Calculated properties

periodic (001) heterostructure of alternating SrTiO3 and SrZrO3 perovskite layers, 1 and 1 cation planes in turn, stress-free, space group Pc, pseudocubic axes a ≤ b, single domain at 0 K and fixed strain by r2SCAN+rVV10 with PBEsol's Born charges and ε∞ (remark: this method missed its lab check; the cell is polar, so this may be a frozen ferroelectric's response; omits the quantum motion that keeps real SrTiO3 non-polar) -> mean static relative permittivity 48.4, out-of-plane static dielectric constant 50.5, static k-value in the a direction 47.4, static dielectric constant along b 47.4, static ε_r along c 50.5
D023-ZrGa3 [I4/mmm], r2SCAN structure by DFT-PBEsol -> ρ₀λ product along a (constant mean free path approximation) 14.8 ×10⁻¹⁶ Ω m², ρ₀λ product along c (constant mean free path approximation) 31.6 ×10⁻¹⁶ Ω m², ρ_0λ from the directionally averaged conductivity in the constant-mean-free-path approximation 18.0 ×10⁻¹⁶ Ω m²
a-Al2O3 with 7.2 surface OH sites per nm², band of the bend of OH bonded to Al (one mode per cell) at the reacting site before the step O-H* + SiMe3(NMe2) → O-SiMe3* + HNMe2, cell covering 1.1 square nanometres by DFT-PBEsol (remark: not checked against measurements; one small patch, and a learned potential made the glass) -> infrared intensity I_⊥ (per cell, field perpendicular to the surface plane) 100 km/mol
H loss from adsorbed Mo(NH3)(CO)3 to give Mo(NH2)(CO)3* and H* on β-Mo2N(001) with Mo/N termination by r2SCAN+rVV10//rev-vdW-DF2 (remark: this method puts whole depositions too far uphill) -> surface reaction energy ΔE, each adsorbate in its own cell -0.19 eV
gaseous FeO⁺, sextet, cation of: iron monoxide by PBE0-D3(BJ)//ωB97X-D3(BJ) (remark: the quartet is spin-contaminated, so the true gap may differ much) -> electronic energy difference E(quartet) − E(sextet) 0.33 eV
gaseous SiCl3Br, name: bromotrichlorosilane by binary-encounter-Bethe (BEB) theory on Hartree-Fock orbitals with an ωB97M-V threshold (remark: not checked against measurements) -> total ionization cross section at an incident electron energy of 12 eV 0.195 Å², total ionization cross section at an incident electron energy of 15 eV 1.63 Å², total ionization cross section at an incident electron energy of 20 eV 5.35 Å², total ionization cross section at an incident electron energy of 30 eV 10.4 Å², total ionization cross section at an incident electron energy of 50 eV 14.3 Å², total ionization cross section at an incident electron energy of 70 eV 15.0 Å²
the aqueous cleavage of the Si-O bond of SiF3-OB(OH)2 (a cluster model of borosilicate glass) by OH⁻, 3 further explicit waters, etchant at 1 mol/L, associative path by ωB97M-V/SMD//B3LYP-D4 (remark: this method missed its lab check) -> gas-phase electronic contribution to the activation free energy at 25 °C 139.8 kJ mol⁻¹, continuum solvation term of the activation Gibbs energy ΔG‡ at 25 °C -76.0 kJ mol⁻¹, zero-point component ΔE_ZPE of the Gibbs activation energy at 25 °C -9.5 kJ mol⁻¹, finite-temperature enthalpy correction to the Gibbs free energy barrier (without ZPVE) at 25 °C -7.5 kJ mol⁻¹, entropy correction (-TΔS) to the Gibbs activation energy at 25 °C 17.3 kJ mol⁻¹
a-InGaZnO (In:Ga:Zn = 1:3:2), O atom (bonded to 2 In and 2 Ga; 2.73 Å from the defect) at interstitial H (charge +1; as a hydroxyl; nearest metals Ga at 2.4 Å, Zn at 2.6 Å, In at 2.6 Å, Ga at 2.7 Å and Zn at 2.9 Å) by HSE06 on r2SCAN geometries (remark: such values missed their lab check; a learned potential made the glass) -> nuclear quadrupole coupling constant C_Q of ¹⁷O 4.27 MHz
one Na adatom on unsupported graphene with one missing C atom, under 6% biaxial tension, at its adsorption site by r2SCAN+rVV10 (remark: this method missed its lab check) -> out-of-plane distance from the centre plane of the sheet 1.78 Å
Si dangling bond (backed by three Si) near the interface of HfO2/SiO2 on Si(001) (model 2), depth 0.8 Å in the Si, upper (001) face against SiO2, interface 1 by hybrid DFT (HSE06) (remark: one site in one model) -> spin-only total magnetic moment of the supercell, charge state +1 0.00 Bohr magnetons, distance from the Si atom to its nearest bonded neighbour, Si, charge state +1 2.271 Å, intrinsic atomic orbital (IAO) partial charge of Si in charge state +1 0.25 e
amorphous SiO2 with 4.1 OH per nm², reaction O-H* + AlCl3 → O-AlCl2* + HCl (first ligand exchange), 1.45 nm² cell by r2SCAN+rVV10 (remark: this method missed its lab check on barriers; a lower path may exist; one patch of a glass that a learned potential made) -> surface reaction barrier from the adsorbed reactant, E_act 0.70 eV, ΔE‡ measured from the infinitely separated reactants -1.21 eV, ΔE‡_rev (adsorbed products) 0.06 eV, energetic span of the reaction path, desorption included (largest rise from any state to a later one) 0.96 eV
reaction AlI2* + CoCl2* → AlClI2* + CoCl* on the Al/Co-terminated CoAl(110) surface by harmonic transition-state theory on optB88-vdW//rev-vdW-DF2 (remark: the same calculation in rev-vdW-DF2 missed its lab check on barriers; a bond is so stretched that an adsorbate may be little more than its pieces; close to its periodic image, so may depend on the cell's size; only an estimate, as no saddle converged; further bonds break past the saddle) -> lg(k_f/s⁻¹) at 200 °C, site-normalised, unit coverages 13.0, lg(k_f/s⁻¹) at 300 °C, site-normalised, unit coverages 13.1, lg(k_f/s⁻¹) at 400 °C, site-normalised, unit coverages 13.1
hydroxylated monoclinic HfO2(-111), with 2.3 terminal OH and 2.3 bridging OH per nm², band of the O-H stretch of OH bonded to Hf (2 modes per cell) at the reacting site before the step Mo(CO)6 → Mo(CO)5* + CO, 1.3 nm² cell by rev-vdW-DF2 (remark: such values missed their lab check in r2SCAN+rVV10) -> intensity-weighted centroid of the harmonic frequencies 3684 cm-1
amorphous indium zinc oxide with an atomic In:Zn ratio of 1:1, O atom (bonded to 4 Zn; 2.47 Å from the defect) at interstitial H (charge -1; as H on metal; nearest metals In at 1.8 Å, Zn at 2.3 Å, Zn at 2.7 Å, Zn at 2.9 Å and Zn at 3.0 Å) by LAK on r2SCAN geometries (remark: such values missed their lab check; a learned potential made the glass; usually not the lowest form at this charge; includes a lasting rearrangement of the glass) -> nuclear quadrupole coupling constant C_Q of ¹⁷O -3.00 MHz
Si–Si hydrolysis of Si(SiH3)F2-SiH3 (silicon cluster model, aqueous, NH3-assisted), extra explicit waters: 3, etchant: 1 M, mechanism: associative, path: alternative to the lowest found by ωB97M-V/C-PCM//B3LYP-D4 (remark: this method missed its lab check) -> free energy of activation ΔG_act (25 °C, max. rise from reactants or any prior minimum) 42.7 kJ mol⁻¹
the sublimation 1/2 Mo2Cl10(s) → MoCl5(g), molecular crystal, space group C2/m, 3 formula units per primitive cell by r2SCAN+rVV10//rev-vdW-DF2 (remark: the same calculation in rev-vdW-DF2 missed its lab check on differences between like compounds; the crystal's electronic state is unsure) -> sublimation energy excluding zero-point and thermal contributions 97.8 kJ mol⁻¹, molar sublimation enthalpy Δ_subH_m(298 K) 93.0 kJ mol⁻¹
peroxide defect formed by hole self-trapping (charge state +2) in low-density a-InGaZnO4 (5.24 g/cm³), in a few-Å radius around an O site at the VB edge, original nearest neighbors Ga 1.88 Å, Zn 1.94 Å, In 2.01 Å by DD-PBE0 (remark: a learned potential made the glass; not checked against measurements, and a related check on crystals missed; one site in one model) -> transition level ε(2+/0) measured down from the CBM 2.39 eV, transition level ε(2+/0) measured from the VBM 1.28 eV
gas-phase reaction Al(CH3)Br2 → AlBr2 + CH3 by ωB97M(2)//PBE0-D3(BJ) (remark: not checked against measurements) -> ΔH_298K of reaction 347.3 kJ mol⁻¹
gas-phase reaction MoCl5 + C6H5OH → Mo(OC6H5)Cl4 + HCl, second reactant: a molecular model of a phenolic hydroxyl; surface modeled: an oxidised carbon mask, or a resist by transition-state theory with Eckart tunneling on PBE0-D3(BJ)//ωB97X-D3(BJ) (remark: not checked against measurements) -> decadic logarithm of the reaction rate constant in cm³ per molecule per second at 100 °C in the high-pressure limit -16.6, decadic logarithm of the reaction rate constant in cm³ per molecule per second at 200 °C in the high-pressure limit -16.5, decadic logarithm of the reaction rate constant in cm³ per molecule per second at 300 °C in the high-pressure limit -16.3, decadic logarithm of the reaction rate constant in cm³ per molecule per second at 400 °C in the high-pressure limit -16.2
aqueous hydrolysis of the Si-N bond of Si(OSiH3)(NH2)2-NHSiH3 (SiON cluster model) assisted by H3PO4, 3 additional explicit H₂O, etchant at 1 mol L⁻¹, associative reaction path by ωB97M-V/SMD//B3LYP-D4 (remark: this method missed its lab check) -> ΔG of the reactant complex vs. separated reactants (25 °C) 4.4 kJ mol⁻¹, Gibbs energy change from the separated reactants to the first intermediate (adduct) at 25 °C -19.4 kJ mol⁻¹, TS2 free energy vs. free reactants (2 H transfers, 25 °C) -7.5 kJ mol⁻¹, Gibbs free energy of the second intermediate (adduct) relative to the separated reactants at 25 °C -49.8 kJ mol⁻¹, free-energy change at 25 °C on going from the isolated reactants to the third transition state (formation of the Si-O bond) -5.5 kJ mol⁻¹, Gibbs energy ΔG at 25 °C of the third intermediate (an adduct) referenced to infinitely separated reactants -36.8 kJ mol⁻¹
otherwise hydrogen-covered silicon (001)-(2×1) surface, reaction Cl* + H* → HCl(g) (recombinative desorption) with one atom from each of two neighbouring top atoms that aren't dimerised (SiH-Cl and GeH-H), cell cross-section 2.36 nm² parallel to the surface by transition-state theory on RPBE//r2SCAN+rVV10 (remark: r2SCAN+rVV10 missed its lab check on barriers; a lower path may exist) -> log k (base 10, s⁻¹), 400 °C -0.5, log k (base 10, s⁻¹), 600 °C 2.6, log k (base 10, s⁻¹), 800 °C 4.6, log k (base 10, s⁻¹), 1000 °C 5.9
4H-SiC [P63mc], B on C's site next to interstitial H, 4H polytype, charge 0, Cs symmetry, local vibrational mode: the highest of 2, mainly a stretch of B-H by DFT (r2SCAN) -> H→D isotope shift of the defect's harmonic vibrational frequency -680.3 cm-1, harmonic H/D frequency ratio with the defect's H replaced by D 1.358, change in harmonic wavenumber when the defect's boron-11 atom is replaced by boron-10 10.1 cm-1
CH3CH(CH3)NCHCHNC(CH3)CH3/NiSi(111) with mixed Ni/Si termination by rev-vdW-DF2 (remark: the surface itself rearranges) -> nearest surface Si distance from adsorbate N 1.89 Å, nearest surface Si distance from adsorbate C 1.95 Å, nearest surface Ni distance from adsorbate N 2.15 Å, longest C–C bond in the adsorbed species 1.56 Å, longest C-N bond length in the adsorbate 1.51 Å
gaseous Sc(SH)3, name: tris(sulfanyl)scandium by binary-encounter-Bethe (BEB) theory on Hartree-Fock orbitals with an ωB97M-V threshold (remark: not checked against measurements; Hartree-Fock's electronic state may differ from DFT's) -> total ionization cross section at an incident electron energy of 12 eV 1.23 Å², total ionization cross section at an incident electron energy of 15 eV 3.77 Å², total ionization cross section at an incident electron energy of 20 eV 7.82 Å², total ionization cross section at an incident electron energy of 30 eV 12.4 Å², total ionization cross section at an incident electron energy of 50 eV 15.3 Å², total ionization cross section at an incident electron energy of 70 eV 15.4 Å²
m-ZrO2 (110) slab in vacuum (P21/c, 8 cation layers), adsorbate density 1 HF/39 Å² on each face by one-shot HSE06 on r2SCAN+rVV10 orbitals and geometries (remark: not checked against measurements; sensitive to the arrangement of H; the k-mesh can miss a band edge) -> electron affinity E_vac − E_C (bulk E_C, avg. of both faces) 3.07 eV
dissociative attachment of a free electron to AlClBr2 (gas phase, products AlClBr⁻ and Br) by r2SCAN-D4//ωB97X-D3(BJ) (remark: not checked against measurements) -> thermochemical threshold at 0 K 1.99 eV
bare SnO2 rutile (110) surface, surface Sn atom (bonded to 6 O; 1.2 Å below the surface's top heavy atom; one of 6 alike) by r2SCAN on r2SCAN+rVV10 geometries -> Bader charge on Sn in the ground state 2.52 e, final-state partial charge on Sn from Bader analysis, including the charge of the core hole 2.83 e
PH3 adsorbed on AlN(0001), with NH2 on three in four of the top Al atoms and NH3 on the rest, coverage 1.00 per nm², intact by HSE06-D3//r2SCAN+rVV10 (remark: not checked against measurements; the slab has an unscreened polarization field) -> binding energy to the surface (negative if bound) -0.26 eV
gaseous SiMe3(iPr), name: isopropyltrimethylsilane by ωB97M-V without VV10//ωB97X-D3(BJ) -> dipole moment 0.12 D
sp²-bonded a-BN with one extra Ru atom, q = +1, average of the lowest-energy sites of the cells by DFT (r2SCAN) (remark: this method missed its lab check; the glass is a bond-switching model) -> nearest-neighbour distance from Ru 2.06 Å
SiHF2(a) → SiF2(a) + H(a) on the W(110) facet by optB88-vdW//rev-vdW-DF2 (remark: the same calculation in rev-vdW-DF2 missed its lab check) -> activation barrier relative to the adsorbed reactant 0.11 eV
Ruddlesden-Popper Ca2HfO4, (001) film at 0% biaxial strain, space group Pbca, the ideal Ruddlesden-Popper cell's axes a ≤ b by r2SCAN+rVV10 (remark: this method missed its lab check; r2SCAN+rVV10 missed a lab check of how strain shifts anatase's soft mode) -> wavenumber of the soft transverse optical phonon polarised along a 96 cm-1, soft-mode wavenumber along b 96 cm-1, ω_soft (E ∥ c) 194 cm-1, fractional soft-mode contribution to ε_ion along a 0.12, fraction of the b-axis ionic permittivity due to the soft mode 0.12, soft-mode fraction of the ionic dielectric constant along c 0.23